Formula	Space group	System	Functional	Remark	Substitution energy [eV]
pyrite-type silicon diarsenide	-	substitutional Se on the As site, 1 in 16	PET-OMAD-S (machine-learned potential)	-	-0.22
zinc blende ZnO	-	substitutional Al on the Zn site, 1 in 16	PBEsol	doubtful	-3.11
SiTiN2	R-3m	substitutional W on the Ti site, 1 in 7	PET-OMat-S (machine-learned potential)	-	2.88
SrNbRu2Si2	P4mm	Ti substituting for Nb, 1 in 4	SevenNet-l3i5 (machine-learned potential)	-	-0.60
AlMg	R-3m	substitutional Sn on the Al site, 1 in 16	optB88-vdW	doubtful: it includes the strain energy of another functional's geometry	-0.09
Sc4Y3N7	R3m	substitutional Zr on the Y site (site 3 of 3), 1 in 9	r²SCAN	-	-0.73
hexagonal titanium diboride	-	substitutional vanadium on the Ti site, 1 in 8	r²SCAN	-	1.08
PbAl2O4 (lead aluminate)	Ama2	substitutional Si on the Al site, 1 in 12	PBEsol	-	1.63